Computed values

| formula | symmetry | case | method | remark | minimum principal value of the onsite force-constant tensor Φ$_{ii}$ of the iron atom [eV/Å²] | on-site force constant of Fe along the intermediate principal axis [eV/Å²] | on-site force constant of Fe along the stiffest direction [eV/Å²] |
|---|---|---|---|---|---|---|---|
| α-Al2O3 | R-3c | interstitial Fe, charge +1, 3 unpaired electrons | GGA-PBEsol | sensitive to a small gap between the defect's levels | 12.8 | 13.3 | 24.1 |